Relaxed structures from a DFT study of an O vacancy near the interface of SiO2 on Si(001) (model 3)

They can include metastable forms and reference structures, such as a clean host or a free molecule. Learned potentials proposed many of the starting structures, and made any amorphous part.

A reaction's end (H8O69Si133), relaxed in r2SCAN:
210
Lattice="10.8886 0 0 0 10.8886 0 0.5359 0.1607 30.0152" pbc="T T T"
O 2.826 8.195 0.146
O 8.336 2.706 0.242
Si 4.405 4.116 0.622
Si 1.668 7.106 0.6
Si 3.945 9.319 0.619
Si 1.297 1.295 0.709
Si 9.157 9.104 0.744
Si 7.26 1.564 0.763
Si 9.446 3.781 0.826
Si 7.469 7.383 0.771
Si 2.83 5.416 1.846
Si 5.592 8.216 1.941
Si 2.841 0.038 1.965
Si 5.688 2.778 2.045
Si 8.339 5.523 1.97
Si 0.108 8.212 1.971
Si 8.314 10.851 2.093
Si 0.061 2.628 2.172
Si 4.244 1.39 3.324
Si 1.507 4.091 3.325
Si 4.238 6.765 3.262
Si 6.998 4.165 3.398
Si 9.734 6.793 3.38
Si 1.475 9.571 3.35
Si 6.859 9.57 3.41
Si 9.649 1.272 3.515
Si 2.874 8.156 4.64
Si 2.878 2.743 4.696
Si 0.184 5.438 4.743
Si 5.577 5.473 4.725
Si 8.3 8.172 4.695
Si 5.552 0.047 4.765
Si 8.312 2.741 4.761
Si 0.164 10.853 4.819
Si 1.526 1.379 6.097
Si 6.939 1.394 6.115
Si 4.234 4.096 6.085
Si 9.703 4.078 6.104
Si 1.545 6.816 6.075
Si 6.952 6.827 6.087
Si 4.199 9.522 6.066
Si 9.653 9.499 6.118
Si 8.323 5.447 7.434
Si 0.156 8.148 7.445
Si 5.584 8.191 7.444
Si 2.864 10.887 7.446
Si 0.165 2.721 7.474
Si 5.591 2.749 7.466
Si 2.889 5.459 7.46
Si 8.31 10.903 7.462
Si 4.227 1.372 8.794
Si 9.68 1.364 8.841
Si 1.533 4.081 8.822
Si 6.976 4.097 8.822
Si 4.25 6.824 8.834
Si 9.694 6.784 8.804
Si 1.501 9.525 8.809
Si 6.937 9.551 8.821
Si 8.317 8.153 10.131
Si 2.901 2.723 10.185
Si 8.326 2.741 10.209
Si 11.055 5.428 10.173
Si 5.628 5.457 10.184
Si 2.867 8.186 10.189
Si 5.569 10.931 10.171
Si 11.049 10.878 10.187
Si 1.55 1.344 11.538
Si 4.272 4.096 11.546
Si 1.526 6.776 11.539
Si 6.999 6.809 11.548
Si 9.659 9.495 11.501
Si 4.216 9.582 11.545
Si 6.902 1.409 11.551
Si 9.722 4.089 11.577
Si 5.603 8.202 12.829
Si 8.249 10.852 12.798
Si 11.116 2.708 12.894
Si 2.934 5.45 12.911
Si 8.37 5.464 12.949
Si 10.993 8.096 12.858
Si 5.592 2.789 12.997
Si 2.874 10.913 12.983
Si 9.636 1.308 14.069
Si 4.306 6.873 14.234
Si 1.46 9.419 14.19
Si 6.93 9.52 14.227
Si 1.633 4.044 14.282
Si 4.237 1.419 14.389
Si 7.011 4.163 14.359
Si 9.717 6.798 14.375
Si 10.903 10.764 15.419
Si 8.421 2.673 15.53
Si 11.164 5.378 15.638
Si 2.858 8.145 15.582
Si 8.291 8.225 15.645
Si 5.63 10.899 15.626
Si 5.789 5.745 15.681
Si 3.123 2.957 15.844
O 1.064 0.927 16.12
Si 10.112 3.661 16.822
Si 7.258 1.171 16.899
Si 4.028 9.7 16.86
Si 9.405 9.792 16.933
Si 4.392 4.523 17.003
Si 1.884 6.492 16.97
Si 6.887 7.205 17.23
Si 0.823 2.027 17.286
O 2.349 2.612 17.309
O 3.127 5.536 17.545
H 3.103 10.663 17.518
O 8.345 10.949 17.475
O 6.574 2.089 18.082
H 9.636 4.033 18.169
O 10.033 8.97 18.21
O 1.093 7.111 18.262
Si 5.379 8.64 18.374
O 11.194 1.226 18.591
Si 6.03 3.542 18.593
O 7.325 4.535 18.823
O 9.506 6.42 18.902
Si 10.605 7.629 18.945
Si 7.904 6.063 19.078
O 6.075 9.856 19.249
H 3.377 5.554 19.398
O 4.657 7.684 19.484
O 5.365 3.268 20.055
Si 10.822 1.216 20.163
H 4.336 4.635 20.198
O 3.802 5.435 20.259
O 10.998 8.079 20.446
O 9.22 1.107 20.454
O 4.629 0.799 20.605
O 7.664 6.362 20.668
Si 5.618 10.414 20.712
O 0.465 2.604 20.769
O 0.605 10.751 20.768
Si 4.549 2.324 21.11
O 3.024 2.803 21.126
Si 4.463 7.697 21.109
Si 10.855 9.39 21.388
O 1.442 4.961 21.484
O 4.836 9.248 21.505
O 6.951 10.921 21.455
Si 8.534 0.194 21.619
O 2.938 7.401 21.581
O 9.257 9.633 21.587
Si 1.587 3.34 21.665
O 5.495 6.799 21.971
Si 6.961 6.162 22.125
Si 2.301 6.084 22.298
O 6.909 4.583 22.521
O 5.247 2.522 22.552
O 0.696 9.137 22.793
O 8.807 0.876 23.052
O 3.459 5.242 23.066
O 1.306 2.865 23.179
O 7.712 6.937 23.336
Si 6.18 3.48 23.468
O 1.348 6.675 23.475
H 1.765 3.304 23.903
Si 0.644 8.034 23.969
O 7.205 2.539 24.288
O 10.008 7.69 24.294
Si 8.094 1.196 24.459
O 5.291 4.258 24.577
Si 3.91 5.092 24.598
Si 8.554 7.189 24.695
O 7.174 10.811 24.911
O 2.721 4.223 25.294
O 4.106 6.533 25.293
O 1.329 8.636 25.286
O 9.289 1.472 25.513
O 8.666 5.79 25.524
O 7.924 8.353 25.642
O 5.417 8.838 25.712
Si 6.869 9.556 25.902
H 2.856 10.571 25.869
O 0.754 2.698 26.173
Si 4.548 7.638 26.394
Si 2.149 9.418 26.434
Si 10.147 2.237 26.639
Si 2.039 3.575 26.608
O 9.351 3.608 27.006
Si 8.965 5.186 26.997
O 3.234 8.343 27.03
O 3.138 2.626 27.313
O 5.318 4.153 27.402
O 6.931 10.174 27.409
O 5.417 6.835 27.515
O 1.652 4.785 27.598
O 1.124 9.954 27.572
O 5.39 1.446 27.728
O 10.198 6.03 27.667
O 10.345 1.169 27.852
O 7.62 5.367 27.869
Si 4.588 2.822 27.995
Si 6.03 5.45 28.096
Si 6.163 0.226 28.479
Si 0.584 5.535 28.547
Si 11.032 10.765 28.568
O 9.93 9.737 29.182
O 1.374 6.735 29.29
O 5.105 10.191 29.293
H 7.719 7.306 29.353
O 7.226 0.918 29.477
O 4.431 3.114 29.584
O 10.909 4.458 29.605
H 2.367 2.392 29.733
O 5.751 5.371 29.7
O 0.949 0.36 29.882

A reaction's end (H8O69Si133), relaxed in r2SCAN:
210
Lattice="10.8886 0 0 0 10.8886 0 0.5359 0.1607 30.0152" pbc="T T T"
O 2.817 8.203 0.14
O 8.327 2.712 0.241
Si 4.41 4.112 0.633
Si 1.661 7.113 0.6
Si 3.937 9.325 0.617
Si 1.294 1.313 0.713
Si 9.157 9.111 0.745
Si 7.258 1.569 0.771
Si 9.436 3.789 0.826
Si 7.464 7.393 0.768
Si 2.825 5.419 1.841
Si 5.585 8.224 1.938
Si 2.835 0.046 1.963
Si 8.332 5.532 1.969
Si 0.104 8.219 1.974
Si 5.688 2.781 2.058
Si 8.313 10.856 2.095
Si 0.051 2.638 2.174
Si 4.236 1.396 3.327
Si 1.499 4.101 3.324
Si 4.231 6.773 3.257
Si 1.468 9.582 3.35
Si 6.994 4.176 3.402
Si 9.726 6.802 3.38
Si 6.852 9.578 3.408
Si 9.642 1.281 3.518
Si 2.866 8.165 4.637
Si 2.869 2.752 4.695
Si 0.176 5.447 4.741
Si 5.568 5.483 4.724
Si 8.291 8.181 4.693
Si 5.544 0.054 4.765
Si 8.305 2.751 4.762
Si 0.157 10.863 4.819
Si 1.516 1.391 6.097
Si 6.927 1.405 6.114
Si 4.223 4.107 6.082
Si 9.694 4.088 6.103
Si 1.535 6.828 6.071
Si 6.942 6.837 6.085
Si 4.189 9.529 6.065
Si 9.642 9.51 6.116
Si 8.312 5.456 7.431
Si 0.145 8.159 7.441
Si 5.573 8.2 7.442
Si 2.854 10.897 7.444
Si 0.153 2.733 7.473
Si 5.579 2.761 7.463
Si 2.877 5.471 7.457
Si 8.298 10.914 7.46
Si 4.214 1.383 8.79
Si 9.667 1.377 8.838
Si 1.519 4.096 8.819
Si 6.963 4.109 8.819
Si 4.236 6.835 8.831
Si 9.683 6.795 8.799
Si 1.487 9.538 8.806
Si 6.923 9.563 8.817
Si 8.304 8.164 10.121
Si 5.557 0.054 10.168
Si 2.883 2.733 10.176
Si 8.313 2.755 10.204
Si 11.042 5.444 10.173
Si 5.612 5.466 10.182
Si 2.854 8.2 10.183
Si 11.032 10.89 10.184
Si 1.531 1.359 11.533
Si 6.893 1.419 11.546
Si 4.252 4.101 11.539
Si 1.513 6.797 11.537
Si 6.984 6.825 11.537
Si 9.641 9.505 11.494
Si 4.197 9.599 11.54
Si 9.707 4.103 11.573
Si 5.592 8.223 12.816
Si 8.237 10.862 12.797
Si 11.096 2.719 12.892
Si 2.917 5.46 12.901
Si 8.352 5.481 12.939
Si 10.981 8.122 12.857
Si 5.572 2.79 12.984
Si 2.852 10.929 12.979
Si 9.624 1.31 14.073
Si 4.296 6.887 14.21
Si 1.433 9.453 14.202
Si 6.903 9.544 14.228
Si 1.608 4.062 14.274
Si 6.988 4.168 14.33
Si 4.218 1.424 14.387
Si 9.704 6.817 14.36
Si 8.388 2.68 15.499
Si 2.838 8.147 15.55
Si 10.884 10.793 15.465
Si 11.13 5.388 15.632
Si 5.779 5.751 15.649
Si 8.283 8.253 15.625
Si 5.592 10.9 15.652
Si 3.113 2.981 15.82
O 1.019 0.935 16.214
Si 10.063 3.668 16.797
Si 7.212 1.213 16.899
Si 1.861 6.51 16.943
Si 4.003 9.655 16.88
Si 9.355 9.823 16.947
Si 4.37 4.564 16.984
Si 6.905 7.191 17.186
Si 0.81 2.098 17.339
O 2.361 2.624 17.28
O 8.297 0.097 17.482
O 3.116 5.575 17.531
H 3.082 10.596 17.575
O 6.528 2.143 18.078
H 9.465 4.028 18.09
O 1.072 7.226 18.188
O 9.947 9.003 18.251
Si 5.37 8.542 18.355
Si 5.97 3.602 18.584
O 11.21 1.336 18.682
H 1.965 4.543 18.836
O 7.283 4.569 18.84
O 1.031 4.302 18.873
O 9.515 6.413 18.886
Si 10.581 7.655 18.913
Si 7.904 6.079 19.059
O 6.029 9.77 19.249
O 4.743 7.491 19.474
H 0.684 4.728 19.664
O 5.267 3.375 20.025
Si 10.784 1.185 20.22
O 9.174 1.016 20.45
O 10.998 8.032 20.433
O 4.69 0.834 20.569
O 7.684 6.398 20.658
Si 5.579 10.384 20.686
O 0.582 10.693 20.746
O 11.259 2.484 21.038
Si 4.551 2.368 21.066
O 2.99 2.729 21.121
Si 4.478 7.656 21.071
O 2.981 7.121 21.392
O 4.699 9.23 21.434
Si 10.849 9.337 21.377
O 6.923 10.775 21.482
O 1.471 4.851 21.561
O 9.254 9.554 21.612
Si 8.504 10.99 21.622
Si 1.596 3.214 21.779
O 5.495 6.773 21.958
Si 6.985 6.167 22.108
Si 2.313 5.998 22.349
O 5.255 2.558 22.513
O 6.952 4.591 22.507
O 0.726 9.096 22.77
O 8.793 0.807 23.041
O 3.497 5.188 23.094
O 1.448 2.795 23.321
O 7.704 6.957 23.331
Si 6.212 3.481 23.438
O 1.421 6.685 23.497
H 1.962 3.253 23.996
Si 0.659 8.028 23.972
O 7.233 2.526 24.241
O 10.031 7.634 24.265
Si 8.109 1.182 24.446
O 5.35 4.249 24.58
Si 3.967 5.07 24.629
Si 8.56 7.187 24.685
O 7.176 10.822 24.936
O 2.779 4.214 25.34
O 4.149 6.528 25.286
O 1.317 8.649 25.29
O 9.321 1.477 25.475
O 8.651 5.789 25.518
O 7.963 8.37 25.629
O 5.445 8.829 25.721
Si 6.892 9.556 25.916
H 2.868 10.566 25.865
O 0.769 2.712 26.193
Si 4.569 7.633 26.399
Si 2.156 9.418 26.436
Si 10.156 2.237 26.625
Si 2.058 3.573 26.642
O 9.344 3.6 26.985
Si 8.964 5.179 26.988
O 3.24 8.332 27.011
O 3.142 2.609 27.346
O 5.315 4.151 27.408
O 6.949 10.161 27.427
O 5.424 6.829 27.526
O 1.671 4.793 27.618
O 10.206 6.02 27.641
O 1.138 9.956 27.577
O 5.408 1.441 27.721
O 10.339 1.159 27.829
O 7.625 5.359 27.869
Si 4.602 2.811 28.008
Si 6.036 5.443 28.106
Si 6.17 0.221 28.486
Si 0.582 5.54 28.548
Si 11.036 10.771 28.565
O 9.939 9.741 29.181
O 1.357 6.748 29.291
H 7.716 7.315 29.35
O 5.098 10.192 29.287
O 7.223 0.916 29.488
O 4.457 3.098 29.596
O 10.893 4.464 29.597
O 5.759 5.364 29.707
H 2.37 2.424 29.753
O 0.952 0.387 29.868

A reaction's end (H8O69Si133), relaxed in r2SCAN:
210
Lattice="10.8886 0 0 0 10.8886 0 0.5359 0.1607 30.0152" pbc="T T T"
O 2.816 8.184 0.15
O 8.327 2.7 0.238
Si 4.391 4.106 0.635
Si 1.662 7.092 0.603
Si 3.931 9.311 0.626
Si 1.285 1.279 0.716
Si 9.139 9.098 0.731
Si 7.247 1.566 0.768
Si 9.445 3.767 0.822
Si 7.452 7.373 0.757
Si 2.816 5.406 1.855
Si 5.578 8.201 1.938
Si 2.827 0.025 1.971
Si 8.327 5.512 1.954
Si 0.089 8.2 1.959
Si 5.672 2.768 2.052
Si 8.295 10.839 2.088
Si 0.044 2.609 2.177
Si 4.227 1.377 3.326
Si 1.488 4.077 3.324
Si 4.223 6.755 3.263
Si 1.453 9.556 3.344
Si 6.986 4.158 3.392
Si 9.714 6.782 3.37
Si 6.841 9.556 3.405
Si 9.627 1.256 3.515
Si 2.85 8.143 4.635
Si 2.855 2.726 4.694
Si 0.159 5.423 4.735
Si 5.559 5.458 4.722
Si 8.279 8.155 4.688
Si 5.53 0.03 4.763
Si 8.288 2.727 4.756
Si 0.141 10.835 4.814
Si 1.501 1.362 6.091
Si 6.913 1.38 6.109
Si 4.209 4.081 6.077
Si 9.678 4.063 6.097
Si 1.518 6.803 6.065
Si 6.93 6.811 6.083
Si 4.172 9.506 6.062
Si 9.629 9.481 6.11
Si 2.858 5.443 7.446
Si 8.295 5.426 7.431
Si 11.016 8.129 7.439
Si 5.556 8.171 7.436
Si 2.835 10.869 7.443
Si 8.282 10.883 7.45
Si 0.135 2.702 7.464
Si 5.558 2.731 7.458
Si 9.648 1.343 8.828
Si 4.196 1.353 8.791
Si 1.501 4.066 8.805
Si 6.938 4.077 8.814
Si 4.215 6.803 8.821
Si 9.665 6.767 8.798
Si 1.469 9.508 8.804
Si 6.908 9.533 8.807
Si 8.281 8.134 10.119
Si 2.863 2.711 10.169
Si 8.28 2.708 10.192
Si 5.586 5.436 10.175
Si 11.021 5.403 10.162
Si 2.837 8.165 10.178
Si 5.542 10.906 10.161
Si 11.01 10.859 10.179
Si 1.508 1.341 11.518
Si 4.237 4.068 11.54
Si 9.664 4.064 11.546
Si 1.499 6.751 11.522
Si 6.953 6.795 11.531
Si 9.616 9.476 11.493
Si 4.191 9.557 11.533
Si 6.873 1.371 11.553
Si 10.951 8.067 12.827
Si 5.579 8.188 12.837
Si 8.208 10.814 12.821
Si 11.037 2.683 12.867
Si 2.909 5.432 12.903
Si 8.3 5.426 12.916
Si 2.849 10.909 12.939
Si 5.557 2.753 12.988
Si 9.58 1.289 14.087
Si 1.431 9.422 14.11
Si 1.54 4.042 14.223
Si 4.296 6.846 14.241
Si 9.642 6.768 14.315
Si 6.887 9.493 14.277
Si 4.205 1.38 14.383
Si 6.962 4.126 14.356
Si 10.889 10.727 15.378
Si 2.815 8.167 15.498
Si 8.346 2.637 15.563
Si 11.066 5.375 15.583
Si 3.015 2.935 15.737
Si 5.783 5.698 15.73
Si 8.264 8.15 15.662
Si 5.58 10.876 15.694
O 1.065 0.875 16.085
Si 10.087 3.628 16.784
Si 4.124 4.625 16.84
Si 1.738 6.591 16.851
Si 4.01 9.587 16.894
Si 9.429 9.716 16.907
Si 7.265 1.094 16.979
Si 0.805 1.989 17.233
O 2.324 2.593 17.252
H 6.632 3.91 17.267
Si 6.96 7.071 17.314
O 2.934 5.606 17.391
O 8.365 10.85 17.426
H 3.108 10.509 17.643
H 9.692 4.018 18.149
O 1.1 7.253 18.19
O 6.792 1.845 18.347
O 4.695 3.996 18.328
O 10.013 9.005 18.265
Si 5.407 8.503 18.383
O 11.198 1.178 18.541
Si 6.498 3.441 18.699
H 4.026 3.843 19.024
O 9.637 6.457 19.03
Si 10.669 7.707 18.988
O 7.728 4.458 19.206
Si 8.07 6.034 19.241
O 6.016 9.804 19.209
O 4.778 7.51 19.543
Si 10.961 1.247 20.135
O 5.911 3.18 20.231
O 9.38 1.211 20.523
O 11.139 8.159 20.467
O 0.754 2.623 20.611
O 4.713 0.836 20.683
Si 5.683 10.432 20.672
O 3.36 3.074 20.771
O 7.76 6.503 20.785
O 0.753 10.806 20.779
Si 4.817 2.404 21.089
Si 4.573 7.711 21.145
O 7.071 10.904 21.332
O 1.644 4.981 21.372
Si 10.983 9.463 21.41
Si 1.901 3.366 21.461
O 3.046 7.309 21.498
O 4.925 9.256 21.507
Si 8.627 0.255 21.608
O 9.391 9.715 21.606
O 5.519 6.738 22.012
Si 7.026 6.193 22.2
Si 2.346 6.101 22.312
O 5.228 2.606 22.645
O 7.015 4.619 22.616
O 0.798 9.195 22.83
O 1.791 2.75 22.944
O 8.775 0.926 23.063
O 3.489 5.277 23.108
O 1.331 6.696 23.409
O 7.692 7.019 23.424
Si 6.221 3.535 23.533
H 2.18 3.19 23.706
Si 0.674 8.062 23.972
O 10.03 7.747 24.281
O 7.204 2.561 24.366
Si 8.081 1.206 24.484
O 5.351 4.354 24.631
Si 3.935 5.119 24.643
Si 8.591 7.243 24.745
O 7.166 10.811 24.916
O 2.761 4.189 25.282
O 4.051 6.559 25.349
O 1.383 8.575 25.311
O 9.286 1.449 25.535
O 8.722 5.83 25.546
O 7.988 8.398 25.717
O 5.455 8.813 25.713
H 2.828 10.587 25.847
Si 6.885 9.567 25.927
O 0.749 2.683 26.118
Si 4.558 7.656 26.43
Si 2.159 9.427 26.445
Si 10.154 2.236 26.637
Si 2.023 3.565 26.578
O 9.373 3.617 26.996
Si 8.967 5.19 27.013
O 3.273 8.407 27.074
O 3.096 2.622 27.332
O 5.268 4.158 27.415
O 6.914 10.196 27.424
O 1.603 4.79 27.536
O 5.417 6.836 27.542
O 1.108 9.955 27.561
O 5.352 1.448 27.737
O 10.166 6.038 27.73
O 7.596 5.333 27.847
O 10.367 1.19 27.865
Si 4.547 2.822 28.009
Si 6.013 5.437 28.107
Si 6.135 0.238 28.492
Si 0.58 5.517 28.551
Si 11.027 10.766 28.57
O 9.913 9.743 29.17
O 1.395 6.705 29.284
H 7.696 7.299 29.34
O 5.087 10.193 29.303
O 7.199 0.936 29.48
O 4.4 3.111 29.598
O 10.935 4.422 29.607
H 2.346 2.38 29.74
O 5.751 5.351 29.711
O 0.949 0.334 29.888

A reaction's end (H8O69Si133), relaxed in r2SCAN:
210
Lattice="10.8886 0 0 0 10.8886 0 0.5359 0.1607 30.0152" pbc="T T T"
O 2.822 8.192 0.146
O 8.332 2.703 0.241
Si 4.405 4.111 0.63
Si 1.666 7.102 0.602
Si 3.941 9.316 0.62
Si 1.296 1.289 0.711
Si 9.152 9.101 0.746
Si 7.258 1.562 0.766
Si 9.444 3.776 0.826
Si 7.465 7.379 0.77
Si 2.828 5.412 1.848
Si 5.589 8.212 1.94
Si 2.84 0.035 1.967
Si 8.337 5.52 1.969
Si 0.105 8.209 1.97
Si 5.687 2.774 2.05
Si 8.31 10.847 2.095
Si 0.057 2.621 2.172
Si 4.241 1.387 3.326
Si 1.503 4.087 3.324
Si 4.235 6.763 3.262
Si 1.471 9.568 3.35
Si 6.997 4.163 3.399
Si 9.73 6.79 3.379
Si 6.855 9.566 3.409
Si 9.645 1.268 3.517
Si 2.87 8.154 4.639
Si 2.874 2.74 4.696
Si 0.18 5.434 4.741
Si 5.574 5.47 4.725
Si 8.296 8.169 4.694
Si 5.548 0.043 4.765
Si 8.309 2.739 4.761
Si 0.16 10.85 4.819
Si 1.521 1.377 6.097
Si 6.935 1.392 6.113
Si 4.23 4.094 6.084
Si 9.699 4.076 6.103
Si 1.54 6.814 6.072
Si 6.947 6.824 6.086
Si 4.194 9.519 6.066
Si 9.648 9.496 6.116
Si 8.318 5.444 7.432
Si 0.151 8.145 7.442
Si 5.579 8.188 7.443
Si 2.859 10.885 7.445
Si 0.16 2.719 7.473
Si 5.587 2.746 7.463
Si 2.884 5.458 7.457
Si 8.305 10.901 7.46
Si 4.223 1.369 8.791
Si 9.674 1.363 8.839
Si 1.528 4.081 8.819
Si 6.971 4.094 8.819
Si 4.242 6.822 8.832
Si 9.689 6.782 8.801
Si 1.495 9.523 8.806
Si 6.931 9.551 8.818
Si 8.31 8.151 10.125
Si 2.898 2.724 10.178
Si 8.32 2.739 10.207
Si 11.049 5.427 10.17
Si 5.62 5.454 10.18
Si 2.86 8.184 10.187
Si 5.564 10.928 10.17
Si 11.042 10.877 10.182
Si 1.547 1.346 11.527
Si 6.895 1.409 11.55
Si 4.265 4.094 11.545
Si 1.52 6.775 11.537
Si 6.99 6.808 11.539
Si 9.651 9.493 11.494
Si 4.209 9.579 11.544
Si 9.716 4.089 11.573
Si 5.596 8.196 12.826
Si 8.242 10.85 12.793
Si 11.117 2.709 12.884
Si 2.929 5.45 12.91
Si 8.357 5.464 12.94
Si 10.984 8.097 12.852
Si 5.584 2.788 12.998
Si 2.868 10.918 12.973
Si 9.637 1.307 14.051
Si 4.303 6.867 14.239
Si 1.453 9.426 14.175
Si 6.919 9.518 14.221
Si 1.629 4.043 14.279
Si 4.225 1.417 14.391
Si 7.002 4.168 14.355
Si 9.699 6.8 14.363
Si 10.896 10.765 15.409
Si 8.419 2.67 15.502
Si 11.143 5.379 15.618
Si 2.847 8.154 15.565
Si 8.277 8.226 15.641
Si 5.619 10.891 15.624
Si 5.779 5.736 15.699
Si 3.122 2.964 15.848
O 1.056 0.924 16.118
Si 10.097 3.661 16.804
Si 7.253 1.179 16.871
Si 1.858 6.504 16.934
Si 4.015 9.694 16.866
Si 9.393 9.796 16.921
Si 4.384 4.517 17.035
Si 6.876 7.215 17.236
Si 0.811 2.034 17.272
O 2.335 2.617 17.307
O 3.101 5.552 17.484
H 3.09 10.662 17.517
O 8.335 10.954 17.464
O 6.575 2.12 18.022
H 9.618 4.03 18.151
O 1.082 7.122 18.239
O 10.02 8.98 18.206
Si 5.366 8.642 18.391
O 11.184 1.244 18.586
Si 6.025 3.546 18.622
O 7.326 4.548 18.805
O 9.501 6.424 18.893
Si 10.595 7.634 18.928
Si 7.898 6.066 19.075
H 3.476 5.747 19.321
O 6.032 9.871 19.274
O 4.673 7.674 19.521
O 4.029 5.298 19.973
O 5.536 3.138 20.106
Si 10.835 1.222 20.159
H 3.566 4.474 20.166
O 10.993 8.079 20.433
O 9.238 1.138 20.474
O 4.574 0.768 20.711
O 7.675 6.354 20.673
Si 5.609 10.419 20.749
O 0.518 2.592 20.777
O 0.611 10.748 20.75
O 3.098 2.899 21.037
Si 4.607 2.325 21.129
Si 4.507 7.697 21.144
O 1.52 4.96 21.448
Si 10.849 9.392 21.369
O 6.956 10.952 21.45
O 2.978 7.333 21.547
Si 8.539 0.214 21.622
Si 1.648 3.335 21.646
O 4.877 9.23 21.566
O 9.255 9.649 21.575
O 5.506 6.76 21.993
Si 6.982 6.136 22.128
Si 2.305 6.085 22.331
O 6.941 4.562 22.541
O 5.21 2.538 22.614
O 0.694 9.139 22.774
O 8.808 0.878 23.064
O 3.457 5.241 23.095
O 1.428 2.846 23.16
O 7.734 6.928 23.331
Si 6.188 3.483 23.495
O 1.326 6.683 23.466
H 1.894 3.279 23.885
Si 0.638 8.056 23.966
O 7.201 2.53 24.315
O 10.008 7.721 24.316
Si 8.092 1.188 24.473
O 5.321 4.295 24.6
Si 3.923 5.094 24.625
Si 8.557 7.189 24.698
O 7.174 10.798 24.913
O 2.742 4.201 25.304
O 4.084 6.54 25.314
O 1.358 8.656 25.263
O 9.289 1.458 25.526
O 8.686 5.787 25.52
O 7.907 8.337 25.649
O 5.405 8.839 25.724
Si 6.862 9.549 25.91
H 2.865 10.588 25.893
O 0.751 2.692 26.169
Si 4.537 7.643 26.413
Si 2.15 9.43 26.437
Si 10.146 2.234 26.646
Si 2.036 3.566 26.615
O 9.351 3.606 27.006
Si 8.964 5.184 26.998
O 3.224 8.352 27.045
O 3.126 2.616 27.331
O 5.299 4.153 27.409
O 6.929 10.172 27.413
O 5.405 6.834 27.529
O 1.642 4.786 27.588
O 1.102 9.952 27.559
O 5.386 1.444 27.73
O 10.189 6.028 27.678
O 10.346 1.177 27.866
O 7.608 5.364 27.853
Si 4.58 2.817 28.005
Si 6.022 5.446 28.1
Si 6.159 0.224 28.483
Si 0.581 5.53 28.55
Si 11.027 10.764 28.572
O 9.923 9.738 29.184
O 1.374 6.729 29.29
O 5.1 10.188 29.293
H 7.716 7.303 29.351
O 7.221 0.917 29.479
O 4.43 3.107 29.594
O 10.911 4.448 29.604
H 2.361 2.39 29.736
O 5.755 5.362 29.704
O 0.959 0.347 29.88
